Calculated properties

Formula & Case & Functional & Remark & Excess energy over a mechanical mixture of 0.5 perovskite SrHfO$_{3}$ and 0.5 perovskite SrSnO$_{3}$ [meV per formula unit] \\
\hline
perovskite SrHfO3 with 4 Sn for Hf in 8 formula units & one quasi-random cell, stress-free & GGA-PBEsol & not checked against measurements & -36.1 \\